Calculated properties

When AgGa2Mg3 [P4/mmm] is calculated with r2SCAN (remark: metallic, and in good metals electrons carry most of the heat), the bulk over shear modulus is 2.95, the longitudinal sound speed is 4.22 km/s, the transverse sound speed is 2.04 km/s, the mean sound speed is 2.29 km/s, the Debye temperature is 258 K and the minimum lattice thermal conductivity is 0.66 W/(m K). When Al4Co4Y3 [I-43m] is calculated with r2SCAN (remark: metallic, and in good metals electrons carry most of the heat), the bulk over shear modulus is 2.02, the longitudinal sound speed is 5.08 km/s, the transverse sound speed is 2.77 km/s, the mean sound speed is 3.09 km/s, the Debye temperature is 354 K and the minimum lattice thermal conductivity is 0.88 W/(m K).